First-principles data

| Compound | Space group | System | Method | Remark | E_form [eV per atom] |
|---|---|---|---|---|---|
| Mg2Ge2P3As | Pm | - | HSE | - | -0.29 |
| Mg2Sc2Pd3Pt9 | Fmm2 | - | r²SCAN+SOC | doubtful: it includes the strain energy of another functional's geometry | -0.81 |
| InNa2H5 | P4/mmm | - | RPA@r²SCAN | - | 0.09 |
| Sn2Nb | P6_422 | - | GGA-PBEsol | - | -0.19 |
| RhPdIn2 | P4/mmm | started as P4/mmm (form 2) | r²SCAN | - | -0.53 |
| BiSn2AsSe5 | Cmc2_1 | - | r²SCAN-L | - | -0.24 |
| Al4CuTi5 | P4/mmm | - | HSE | doubtful: it includes the strain energy of another functional's geometry | -0.36 |
| Mn4Rh4CoIr3Si4 | P-43m | - | LDA | doubtful: it includes the strain energy of another functional's geometry | -0.37 |
| Fe3Co2PtNi2 | Fmmm | - | HSE | doubtful: the cell isn't fully relaxed | -0.30 |
| Sn3Sr4Si | Pmm2 | - | AM05 | doubtful: it includes the strain energy of another functional's geometry | -0.60 |
| Cr3Si-type SnMo3 | - | - | PET-OMat-S (machine-learned potential) | - | 0.07 |
| Zn2MnPN4 | Amm2 | - | WC | doubtful: it includes the strain energy of another functional's geometry | -0.62 |
| CrPt4 | I4/m | - | MS0 | not the ground state; doubtful: it includes the strain energy of another functional's geometry | -0.21 |
| Cd4Al2Sr3 | C2/m | - | HSE | - | -0.29 |
| CoNi6Si7 | P4/mmm | - | MACE-MPA-0 (machine-learned potential) | - | -0.30 |
| AlAg2NaBr6 | Fm-3m | - | MS-B86bl | - | -0.56 |
| V3TeSe5 | Cm | - | HSE06+D3(BJ) | doubtful: it includes the strain energy of another functional's geometry | -0.71 |
| Cu3Bi2YO6 | C2/m | - | MACE-MPA-0 (machine-learned potential) | - | -1.50 |
| Ta2TiCo9 | R3m | - | r²SCAN | - | -0.08 |
| SnGeSe2 | Imma | - | r²SCAN | - | -0.25 |
| CuNi2Co3 | C2/m | - | r²SCAN | - | 0.03 |
| Zn2Hg2S3Te | P4mm | - | r²SCAN-L | doubtful: it includes the strain energy of another functional's geometry | -0.25 |
| Na2LiBi3ZrS8 | C2/m | - | HSE | - | -0.96 |
| Co7Ti | P-6m2 | - | vdW-DF2 | doubtful: it includes the strain energy of another functional's geometry | -0.03 |
| AlAgSr | P-62m | - | r²SCAN+SOC | - | -0.25 |
| CaYCo2Si | Imm2 | - | GGA-PBEsol | - | -0.37 |
| W5Nb2 | R-3m | - | TPSS | doubtful: it includes the strain energy of another functional's geometry | -0.04 |
| Ni2PtMn3 | Pmma | - | TM | doubtful: it includes the strain energy of another functional's geometry | -0.15 |
| BiAgCa2Se4 | P2/m | - | LDA | - | -1.09 |
| Ni2Rh5 | I4/mmm | - | GGA-PBEsol | - | 0.03 |
| In4PAsBiSb | Pm | - | GGA-PBEsol | - | -0.05 |
| CdIn6Sr2 | P-3m1 | - | OFR2 | doubtful: it includes the strain energy of another functional's geometry | -0.39 |